Calculated properties

Calculations on orthorhombic Hf1 O4 Sn1 (Cmmm) with PBE yield a volume per atom of 12.7 Å3/atom.

With rev-vdW-DF2, we obtain for alpha-PbO (P4/nmm) (+1.5% biaxial strain in the (001) plane) a total energy per atom referenced to zero strain of 2.788 meV per atom and a mean in-plane stress (negative in compression) of 1.476 GPa.

With PBE, we obtain for cubic Bi1 O3 Pb1 (Pm$\bar{3}$m) (remark: doubtful: it includes the strain energy of another functional's geometry) a ΔH$_f$ of -0.87 eV per atom.

Calculations on hexagonal Mo1 S2 Se2 W1 (P$\bar{6}$m2) ((0001) biaxial strain, ε = -1%) with PBE+D3(BJ) yield a cell length a of 3.179 Å, a unit-cell parameter c of 12.50 Å, a density of 7.619 g cm⁻³, a mean distance to the closest neighbouring atom of 2.461 Å, a minimum distance from S to its nearest neighbors of 2.413 Å and a longest S bond length in the first coordination shell of 2.413 Å.

With PBEsol, we obtain for rhombohedral Mg1 Si2 (R$\bar{3}$m) (+1.6% [0001] uniaxial strain) a mean transverse normal strain of -0.253 %.

Calculations on Hf2N (P42/mnm) (at 4 GPa) with LAK yield a calculated energy band gap of 0.00 eV.

Calculations on Ga6As2PSb3 (P31m) (on the lattice of Al6As2PSb3) with PBE yield a mean distance to the closest neighbouring atom of 2.500 Å and an average of the 4 shortest interatomic distances from the Ga site of 2.575 Å.

With PBE, we obtain for antifluorite Li$_2$O ((001) biaxial strain, ε = +3.6%) a calculated direct gap E$_g$,dir of 4.711 eV.

With PBE, we obtain for cubic As4 Hf3 (I$\bar{4}$3d) (remark: doubtful: it includes the strain energy of another functional's geometry) a ΔH$_f$ of -0.78 eV per atom.

Calculations on HfZrSi4 (Amm2) (on the lattice of HfTiSi4) with PBEsol yield a density of electronic states g(E) within roughly 0.2 eV on either side of the Fermi level of 0.194 states/eV per atom.

Calculations on an isolated sheet of S2 Ti1 (lattice parameters set to SnS$_2$ values) with r2SCAN yield an IP of 6.71 eV.

Calculations on rhombohedral C1 Cr2 N1 (R$\bar{3}$m) (ferromagnetic) with PBEsol yield a density of electronic states g(E) within roughly 0.2 eV on either side of the Fermi level of 0.707 states/eV per atom, an average band velocity magnitude at E$_F$ of 2.623 10⁵ m/s, a spin polarisation near the Fermi level of 34.70 % and a maximum site-projected spin moment of 1.464 μB.

With PBE+D3(BJ), we obtain for trigonal S2 Se2 Sn1 V1 (P3m1) (-1.5% [1$\bar{1}$00] uniaxial strain) a volume per atom of 21.0 Å3/atom.

Calculations on monoclinic Mo1 Nb2 O8 Ti1 (Cm) with HSE06+D3(BJ)-ATM (remark: not the ground state) yield a calculated energy band gap of 0.00 eV.

With MACE-MPA-0 (machine-learned potential), we obtain for tetragonal As1 Fe2 Li2 P1 (P4mm) ((110) biaxial strain, ε = +3%) a total energy per atom referenced to zero strain of 10.25 meV per atom and a mean in-plane stress (negative in compression) of 3.605 GPa.

With PBE+D3(BJ), we obtain for hexagonal Mo1 Nb1 S4 (P$\bar{6}$m2) ((0001) biaxial strain, ε = -1.2%) a density of electronic states g(E) within roughly 0.2 eV on either side of the Fermi level of 0.418 states/eV per atom, a total energy per atom referenced to zero strain of 4.297 meV per atom and a mean in-plane stress (negative in compression) of -3.251 GPa.